- tetragonal TaRu: r²SCAN (remark: doubtful: two programs disagree under PBEsol) extinction coefficient at 193 nm 3.330
- Sr3PbTi2O9 (P-3m1): PBEsol extinction coefficient at 193 nm 1.058